Relaxed structures from a DFT study of CHCHCCHCCH adsorbed on Rh(100)

They can include metastable forms and reference structures, such as a clean host or a free molecule. Learned potentials proposed many of the starting structures, and made any amorphous part.

A slab (C6H4Rh80), relaxed in rev-vdW-DF2 with the first 48 atoms held:
90
Lattice="10.7803 0 0 0 10.7803 0 0 0 22.5" pbc="T T F"
Rh 0 0 6
Rh 2.695 0 6
Rh 5.39 0 6
Rh 8.085 0 6
Rh 0 2.695 6
Rh 2.695 2.695 6
Rh 5.39 2.695 6
Rh 8.085 2.695 6
Rh 0 5.39 6
Rh 2.695 5.39 6
Rh 5.39 5.39 6
Rh 8.085 5.39 6
Rh 0 8.085 6
Rh 2.695 8.085 6
Rh 5.39 8.085 6
Rh 8.085 8.085 6
Rh 1.347 1.347 7.906
Rh 4.043 1.347 7.906
Rh 6.738 1.347 7.906
Rh 9.433 1.347 7.906
Rh 1.347 4.043 7.906
Rh 4.043 4.043 7.906
Rh 6.738 4.043 7.906
Rh 9.433 4.043 7.906
Rh 1.347 6.738 7.906
Rh 4.043 6.738 7.906
Rh 6.738 6.738 7.906
Rh 9.433 6.738 7.906
Rh 1.347 9.433 7.906
Rh 4.043 9.433 7.906
Rh 6.738 9.433 7.906
Rh 9.433 9.433 7.906
Rh 0 0 9.811
Rh 2.695 0 9.811
Rh 5.39 0 9.811
Rh 8.085 0 9.811
Rh 0 2.695 9.811
Rh 2.695 2.695 9.811
Rh 5.39 2.695 9.811
Rh 8.085 2.695 9.811
Rh 0 5.39 9.811
Rh 2.695 5.39 9.811
Rh 5.39 5.39 9.811
Rh 8.085 5.39 9.811
Rh 0 8.085 9.811
Rh 2.695 8.085 9.811
Rh 5.39 8.085 9.811
Rh 8.085 8.085 9.811
Rh 1.361 1.349 11.698
Rh 9.434 1.343 11.719
Rh 4.042 1.352 11.725
Rh 6.737 1.366 11.725
Rh 1.336 4.048 11.743
Rh 9.431 4.038 11.738
Rh 4.028 4.05 11.733
Rh 6.727 4.052 11.724
Rh 1.335 6.724 11.749
Rh 4.037 6.74 11.745
Rh 6.738 6.748 11.739
Rh 1.366 9.398 11.703
Rh 4.052 9.427 11.731
Rh 6.745 9.443 11.743
Rh 9.434 9.422 11.723
Rh 9.433 6.736 11.769
Rh 5.365 0.008 13.547
Rh 2.681 2.692 13.549
Rh 5.357 2.704 13.548
Rh 0.116 10.75 13.531
Rh 2.71 10.776 13.537
Rh 7.982 0.035 13.624
Rh 0.041 2.604 13.604
Rh 7.992 2.71 13.63
Rh 2.669 5.391 13.562
Rh 5.389 5.399 13.553
Rh 8.078 5.38 13.623
Rh 2.681 8.079 13.558
Rh 5.404 8.084 13.559
Rh 10.736 5.292 13.702
Rh 8.12 8.137 13.661
Rh 10.751 8.106 13.664
C 9.539 10.452 14.946
C 9.454 2.199 15.046
C 9.37 4.762 15.148
C 9.444 9.027 15.053
C 8.991 0.878 15.496
C 8.935 3.438 15.564
H 9.293 5.536 15.933
H 9.409 8.538 16.042
H 8.324 0.839 16.372
H 8.267 3.399 16.441

A slab (C6H4Rh80), relaxed in rev-vdW-DF2 with the first 48 atoms held:
90
Lattice="10.7803 0 0 0 10.7803 0 0 0 22.5" pbc="T T F"
Rh 0 0 6
Rh 2.695 0 6
Rh 5.39 0 6
Rh 8.085 0 6
Rh 0 2.695 6
Rh 2.695 2.695 6
Rh 5.39 2.695 6
Rh 8.085 2.695 6
Rh 0 5.39 6
Rh 2.695 5.39 6
Rh 5.39 5.39 6
Rh 8.085 5.39 6
Rh 0 8.085 6
Rh 2.695 8.085 6
Rh 5.39 8.085 6
Rh 8.085 8.085 6
Rh 1.347 1.347 7.906
Rh 4.043 1.347 7.906
Rh 6.738 1.347 7.906
Rh 9.433 1.347 7.906
Rh 1.347 4.043 7.906
Rh 4.043 4.043 7.906
Rh 6.738 4.043 7.906
Rh 9.433 4.043 7.906
Rh 1.347 6.738 7.906
Rh 4.043 6.738 7.906
Rh 6.738 6.738 7.906
Rh 9.433 6.738 7.906
Rh 1.347 9.433 7.906
Rh 4.043 9.433 7.906
Rh 6.738 9.433 7.906
Rh 9.433 9.433 7.906
Rh 0 0 9.811
Rh 2.695 0 9.811
Rh 5.39 0 9.811
Rh 8.085 0 9.811
Rh 0 2.695 9.811
Rh 2.695 2.695 9.811
Rh 5.39 2.695 9.811
Rh 8.085 2.695 9.811
Rh 0 5.39 9.811
Rh 2.695 5.39 9.811
Rh 5.39 5.39 9.811
Rh 8.085 5.39 9.811
Rh 0 8.085 9.811
Rh 2.695 8.085 9.811
Rh 5.39 8.085 9.811
Rh 8.085 8.085 9.811
Rh 6.745 1.339 11.708
Rh 9.458 1.337 11.708
Rh 4.038 1.362 11.744
Rh 4.051 4.043 11.742
Rh 6.749 4.044 11.724
Rh 9.448 4.046 11.741
Rh 1.341 6.735 11.731
Rh 4.042 6.748 11.726
Rh 6.718 6.736 11.728
Rh 9.412 6.728 11.735
Rh 1.353 9.443 11.733
Rh 4.037 9.448 11.732
Rh 6.733 9.43 11.723
Rh 9.435 9.421 11.723
Rh 1.35 1.362 11.751
Rh 1.353 4.035 11.76
Rh 5.39 0.011 13.55
Rh 0.001 8.088 13.549
Rh 2.687 8.092 13.549
Rh 5.384 8.125 13.549
Rh 8.081 8.085 13.549
Rh 8.086 10.734 13.536
Rh 2.691 0.026 13.562
Rh 8.084 2.528 13.587
Rh 5.459 2.658 13.605
Rh 0.011 5.426 13.56
Rh 2.705 5.399 13.622
Rh 5.394 5.496 13.633
Rh 0.005 10.778 13.552
Rh 2.753 2.734 13.689
Rh 10.752 2.737 13.677
Rh 8.099 5.449 13.653
C 8.281 3.973 15.024
C 5.765 4.035 15.064
C 9.419 3.183 15.172
C 3.213 4.092 15.159
C 7.063 4.534 15.524
C 4.522 4.546 15.575
H 2.424 4.165 15.927
H 9.635 2.655 16.114
H 4.555 5.219 16.448
H 7.081 5.225 16.378

A slab (C6H4Rh80), relaxed in rev-vdW-DF2 with the first 48 atoms held:
90
Lattice="10.7803 0 0 0 10.7803 0 0 0 22.5" pbc="T T F"
Rh 0 0 6
Rh 2.695 0 6
Rh 5.39 0 6
Rh 8.085 0 6
Rh 0 2.695 6
Rh 2.695 2.695 6
Rh 5.39 2.695 6
Rh 8.085 2.695 6
Rh 0 5.39 6
Rh 2.695 5.39 6
Rh 5.39 5.39 6
Rh 8.085 5.39 6
Rh 0 8.085 6
Rh 2.695 8.085 6
Rh 5.39 8.085 6
Rh 8.085 8.085 6
Rh 1.347 1.347 7.906
Rh 4.043 1.347 7.906
Rh 6.738 1.347 7.906
Rh 9.433 1.347 7.906
Rh 1.347 4.043 7.906
Rh 4.043 4.043 7.906
Rh 6.738 4.043 7.906
Rh 9.433 4.043 7.906
Rh 1.347 6.738 7.906
Rh 4.043 6.738 7.906
Rh 6.738 6.738 7.906
Rh 9.433 6.738 7.906
Rh 1.347 9.433 7.906
Rh 4.043 9.433 7.906
Rh 6.738 9.433 7.906
Rh 9.433 9.433 7.906
Rh 0 0 9.811
Rh 2.695 0 9.811
Rh 5.39 0 9.811
Rh 8.085 0 9.811
Rh 0 2.695 9.811
Rh 2.695 2.695 9.811
Rh 5.39 2.695 9.811
Rh 8.085 2.695 9.811
Rh 0 5.39 9.811
Rh 2.695 5.39 9.811
Rh 5.39 5.39 9.811
Rh 8.085 5.39 9.811
Rh 0 8.085 9.811
Rh 2.695 8.085 9.811
Rh 5.39 8.085 9.811
Rh 8.085 8.085 9.811
Rh 1.355 1.337 11.714
Rh 4.04 1.344 11.72
Rh 9.44 1.349 11.717
Rh 6.736 1.351 11.721
Rh 1.344 4.039 11.744
Rh 4.043 4.049 11.735
Rh 6.728 4.039 11.731
Rh 9.43 4.051 11.726
Rh 1.343 6.735 11.737
Rh 4.042 6.727 11.736
Rh 6.732 6.749 11.732
Rh 9.435 6.745 11.723
Rh 1.343 9.422 11.741
Rh 4.054 9.41 11.739
Rh 6.743 9.447 11.738
Rh 9.437 9.438 11.733
Rh 0.005 0.008 13.548
Rh 5.382 0.022 13.542
Rh 8.092 0.041 13.541
Rh 5.381 2.67 13.543
Rh 2.696 10.778 13.548
Rh 2.702 2.677 13.551
Rh 8.069 2.681 13.618
Rh 10.777 2.684 13.628
Rh 2.7 5.386 13.554
Rh 8.16 5.537 13.632
Rh 2.678 8.075 13.553
Rh 8.079 8.147 13.641
Rh 10.764 8.073 13.56
Rh 0.01 5.332 13.664
Rh 5.355 5.336 13.665
Rh 5.329 8.108 13.665
C 8.619 4.021 15.012
C 10.052 3.921 15.073
C 6.643 5.563 15.154
C 6.753 8.072 15.168
C 6.095 6.857 15.549
C 7.819 4.994 15.717
H 6.713 8.921 15.866
H 10.583 3.904 16.04
H 5.372 6.874 16.374
H 8.298 5.549 16.537
